Crystal, Functional, Shortest adsorbate-to-substrate F–W bond distance [angstrom], Intra-adsorbate C–Si bond length [angstrom], Intra-adsorbate Si–F bond length [angstrom]
SiF(CH3)3 adsorbed on W(110), rev-vdW-DF2, 2.35, 1.86, 1.68